Task: estimate the r2SCAN+rVV10 result for ClF3 adsorbed on bare α-Al2O3(0001) (coverage 0.73 per nm², intact) (remark: not checked against measurements; at best metastable, as a reacted form is lower in r2SCAN+rVV10).
Answer: binding energy to the surface (negative if bound) -1.26 eV

Task: estimate the HSE06-D3//r2SCAN+rVV10 result for B2H6 adsorbed on bare β-Ga2O3(010) (coverage 0.73 per nm², intact) (remark: not checked against measurements; the surface is metastable, as it has a lower form; at best metastable, as a reacted form is lower in r2SCAN+rVV10).
Answer: binding energy to the surface (negative if bound) -0.73 eV

Q: What does r2SCAN+rVV10 give for hexane adsorbed on α-cristobalite SiO2(101) with 4.9 single silanols per nm² (coverage 0.61 per nm², intact) (remark: this method missed its lab check)?
A: The binding energy to the surface (negative if bound) is -0.50 eV.

Q: What does RPBE//rev-vdW-DF2 give for atomic Cl adsorbed on Si-terminated C54-TiSi2(111) precovered with 13.2 Si per nm² (1.36 nm² cell) (remark: the same calculation in rev-vdW-DF2 missed its lab check on clean surfaces; the surface itself rearranges; an adsorbed state may be short-lived; the search may have missed a lower arrangement of the layer)?
A: The ΔE_ads (negative for stable adsorption) is -2.99 eV and the change in E_ads with respect to the pristine surface (positive = less strongly bound) is -0.12 eV.